Calculated properties

| Crystal | System | Functional | Remark | Result |
|---|---|---|---|---|
| decomposition of adsorbed CHCHCHCHCHCH to adsorbed CHCHCHCH and adsorbed C<sub>2</sub>H<sub>2</sub> on the Mo(110) surface | - | harmonic transition-state theory on optB88-vdW//rev-vdW-DF2 | the same calculation in rev-vdW-DF2 missed its lab check on barriers | log10 of the forward rate constant in s⁻¹ (200 °C) 8.0; log10 of the forward rate constant in s⁻¹ (300 °C) 8.9; log10 of the forward rate constant in s⁻¹ (400 °C) 9.6; log10 of the backward rate constant in s⁻¹ (300 °C, per site at unit coverages) -0.9 |
| the reaction Zn(C2H5)* + H* → Zn* + C2H6* on Rh(111) | - | harmonic transition-state theory on RPBE//rev-vdW-DF2 | a lower path, on which other bonds change too, may exist | log10 of the forward rate constant in s⁻¹ (200 °C, per site at unit coverages) -1.8; log10 of the forward rate constant in s⁻¹ (300 °C, per site at unit coverages) 0.7; log10 of the forward rate constant in s⁻¹ (400 °C, per site at unit coverages) 2.5; log10 of the backward rate constant in s⁻¹ (300 °C, per site at unit coverages) 1.0 |
| on Ru(10-15), the step Ru(cyclo-CH<sub>2</sub>CHCHCHCHCH)(C<sub>6</sub>H<sub>6</sub>)(a) → Ru(C<sub>6</sub>H<sub>6</sub>)(a) + cyclo-CH<sub>2</sub>CHCHCHCHCH(a) | - | harmonic transition-state theory on r2SCAN+rVV10//rev-vdW-DF2 | the same calculation in rev-vdW-DF2 missed its lab check on barriers | log10 of the forward rate constant in s⁻¹ (200 °C) 7.1; log10 of the forward rate constant in s⁻¹ (300 °C) 8.2; log10 of the forward rate constant in s⁻¹ (400 °C) 8.9; log10 of the backward rate constant in s⁻¹ (300 °C, per site at unit coverages) 2.9 |
| the reaction cyclo[C(CHCH2)CHCHCHCH]* + O* → cyclo[C(CHCH)CHCHCHCH]* + OH* on Co(0001) | - | harmonic transition-state theory on RPBE//rev-vdW-DF2 | - | log10 of the forward rate constant in s⁻¹ (200 °C, per site at unit coverages) 2.6; log10 of the forward rate constant in s⁻¹ (300 °C, per site at unit coverages) 4.5; log10 of the forward rate constant in s⁻¹ (400 °C, per site at unit coverages) 5.8; log10 of the backward rate constant in s⁻¹ (300 °C, per site at unit coverages) 6.6 |
| dissociation step *CH₂CNC → *CH₂C + *CN on the (111) facet of Ir | - | harmonic transition-state theory on optB88-vdW//rev-vdW-DF2 | the same calculation in rev-vdW-DF2 missed its lab check on barriers | log10 of the forward rate constant in s⁻¹ (200 °C) 7.1; log10 of the forward rate constant in s⁻¹ (300 °C) 8.3; log10 of the forward rate constant in s⁻¹ (400 °C) 9.1; log10 of the backward rate constant in s⁻¹ (300 °C, per site at unit coverages) 2.4 |
| CH<sub>2</sub>CCC* → CH<sub>2</sub>C* + C2* on Ni/Si-terminated NiSi(111) with 13.0 Si/nm² preadsorbed | supercell area of 1.16 nm² | harmonic transition-state theory on RPBE//rev-vdW-DF2 | the surface itself rearranges | log10 of the forward rate constant in s⁻¹ (200 °C) -0.9; log10 of the forward rate constant in s⁻¹ (300 °C) 1.8; log10 of the forward rate constant in s⁻¹ (400 °C) 3.6; log10 of the backward rate constant in s⁻¹ (300 °C, per site at unit coverages) 4.2 |
| *SiH<sub>2</sub>Cl → *SiHCl + *H on CoSi<sub>2</sub>(111) (Si-terminated) | - | harmonic transition-state theory on rev-vdW-DF2 | this method missed its lab check on barriers | log10 of the forward rate constant in s⁻¹ (200 °C) 10.9; log10 of the forward rate constant in s⁻¹ (300 °C) 11.2; log10 of the forward rate constant in s⁻¹ (400 °C) 11.5; log10 of the backward rate constant in s⁻¹ (300 °C, per site at unit coverages) 8.3 |
| CH<sub>3</sub>CCHCCH<sub>3</sub>* → CH<sub>3</sub>CCHCCH<sub>2</sub>* + H* on Al/Ni-terminated NiAl(110) | - | harmonic transition-state theory on r2SCAN+rVV10//rev-vdW-DF2 | the same calculation in rev-vdW-DF2 missed its lab check on barriers | log10 of the forward rate constant in s⁻¹ (200 °C) 8.7; log10 of the forward rate constant in s⁻¹ (300 °C) 9.4; log10 of the forward rate constant in s⁻¹ (400 °C) 9.8; log10 of the backward rate constant in s⁻¹ (300 °C, per site at unit coverages) 7.4 |
| CoCl<sub>2</sub> + H → CoCl + HCl reaction with all species adsorbed on Co/Si-terminated CoSi(100) | - | harmonic transition-state theory on r2SCAN+rVV10//rev-vdW-DF2 | the same calculation in rev-vdW-DF2 missed its lab check on barriers; the energy of spin polarization is rev-vdW-DF2's; the slab's lower magnetic state isn't used | log10 of the forward rate constant in s⁻¹ (200 °C, per site at unit coverages) -5.0; log10 of the forward rate constant in s⁻¹ (300 °C, per site at unit coverages) -1.6; log10 of the forward rate constant in s⁻¹ (400 °C, per site at unit coverages) 0.7; log10 of the backward rate constant in s⁻¹ (300 °C, per site at unit coverages) 11.0 |
| surface decomposition of HCHO* to CH<sub>2</sub>* + O* on the Si termination of TiSi<sub>2</sub>(111) in the C54 phase | - | harmonic transition-state theory on RPBE//rev-vdW-DF2 | - | log10 of the forward rate constant in s⁻¹ (200 °C) 6.9; log10 of the forward rate constant in s⁻¹ (300 °C) 8.0; log10 of the forward rate constant in s⁻¹ (400 °C) 8.8; log10 of the backward rate constant in s⁻¹ (300 °C, per site at unit coverages) -1.0; log10 of the reaction probability per collision from the gas (300 °C) -3.0 |
| the reaction Al(N(CH3)2)2F* → Al(N(CH3)2)2* + F* on Al-terminated RuAl(100) | - | harmonic transition-state theory on optB88-vdW//rev-vdW-DF2 | the same calculation in rev-vdW-DF2 missed its lab check on barriers | log10 of the forward rate constant in s⁻¹ (200 °C) 1.1; log10 of the forward rate constant in s⁻¹ (300 °C) 3.3; log10 of the forward rate constant in s⁻¹ (400 °C) 4.8; log10 of the backward rate constant in s⁻¹ (300 °C, per site at unit coverages) 9.9; log10 of the reaction probability per collision from the gas (300 °C) 0.0 |
| Ir(CH<sub>2</sub>CHCH<sub>2</sub>)(CO)<sub>3</sub>* → Ir(CH<sub>2</sub>CHCH)(CO)<sub>3</sub>* + H* on Al/Ir-terminated IrAl(110) | - | harmonic transition-state theory on r2SCAN+rVV10//rev-vdW-DF2 | the same calculation in rev-vdW-DF2 missed its lab check on barriers | log10 of the forward rate constant in s⁻¹ (200 °C) 7.8; log10 of the forward rate constant in s⁻¹ (300 °C) 8.8; log10 of the forward rate constant in s⁻¹ (400 °C) 9.5; log10 of the backward rate constant in s⁻¹ (300 °C, per site at unit coverages) 7.1; log10 of the reaction probability per collision from the gas (300 °C) 0.0 |
| SiI<sub>3</sub>CH<sub>2</sub>CHCH<sub>2</sub>* → CH<sub>2</sub>CHCH<sub>2</sub>* + SiI<sub>3</sub>* on Si-terminated RhSi(011) (MnP-type, b < a < c) | - | harmonic transition-state theory on optB88-vdW//rev-vdW-DF2 | the same calculation in rev-vdW-DF2 missed its lab check on barriers; a reactant or product has no intact minimum | log10 of the forward rate constant in s⁻¹ (200 °C) 4.4; log10 of the forward rate constant in s⁻¹ (300 °C) 6.1; log10 of the forward rate constant in s⁻¹ (400 °C) 7.3; log10 of the reaction probability per collision from the gas (300 °C) -0.5 |
| reaction Ti(N(CH3)2)2Cl2* → Ti(N(CH3)2)Cl2* + N(CH3)2* on Al-terminated Al3Ti(110) | - | harmonic transition-state theory on RPBE//rev-vdW-DF2 | - | log10 of the forward rate constant in s⁻¹ (200 °C) 8.3; log10 of the forward rate constant in s⁻¹ (300 °C) 9.2; log10 of the forward rate constant in s⁻¹ (400 °C) 9.9; log10 of the backward rate constant in s⁻¹ (300 °C, per site at unit coverages) 3.5; log10 of the reaction probability per collision from the gas (300 °C) -11.7 |
| elementary step *TiNF → *TiN + *F over N/Ti-terminated TiN(100) | - | harmonic transition-state theory on RPBE//rev-vdW-DF2 | - | log10 of the forward rate constant in s⁻¹ (200 °C) -5.7; log10 of the forward rate constant in s⁻¹ (300 °C) -2.5; log10 of the forward rate constant in s⁻¹ (400 °C) -0.3; log10 of the backward rate constant in s⁻¹ (300 °C, per site at unit coverages) 5.2 |
| SiH<sub>2</sub>N(CH<sub>3</sub>)<sub>2</sub>* ⟶ SiHN(CH<sub>3</sub>)<sub>2</sub>* + H* at the Ni-terminated (100) facet of δ-phase Ni<sub>2</sub>Si (lattice constants b < a < c) | - | harmonic transition-state theory on r2SCAN+rVV10//rev-vdW-DF2 | the same calculation in rev-vdW-DF2 missed its lab check on barriers | log10 of the forward rate constant in s⁻¹ (200 °C) 10.3; log10 of the forward rate constant in s⁻¹ (300 °C) 11.0; log10 of the forward rate constant in s⁻¹ (400 °C) 11.4; log10 of the backward rate constant in s⁻¹ (300 °C, per site at unit coverages) 13.1 |
| surface reaction SiCl<sub>3</sub>I(a) → SiCl<sub>2</sub>I(a) + Cl(a) on the Si termination of HfSi(210) (unit cell axes b < c < a) | - | harmonic transition-state theory on r2SCAN+rVV10//rev-vdW-DF2 | the same calculation in rev-vdW-DF2 missed its lab check on barriers; an adsorbate has partly split; it probably has a faster way to split; no saddle was found on the path | log10 of the forward rate constant in s⁻¹ (200 °C) 13.0; log10 of the forward rate constant in s⁻¹ (300 °C) 13.1; log10 of the forward rate constant in s⁻¹ (400 °C) 13.1 |
| surface decomposition of MoO(OH)Cl<sub>2</sub>* to MoO<sub>2</sub>Cl<sub>2</sub>* + H* on the Si termination of tetragonal-phase MoSi<sub>2</sub>(112) | - | harmonic transition-state theory on r2SCAN+rVV10//rev-vdW-DF2 | the same calculation in rev-vdW-DF2 missed its lab check on barriers | log10 of the forward rate constant in s⁻¹ (200 °C) 0.4; log10 of the forward rate constant in s⁻¹ (300 °C) 2.6; log10 of the forward rate constant in s⁻¹ (400 °C) 4.2; log10 of the backward rate constant in s⁻¹ (300 °C, per site at unit coverages) 1.4 |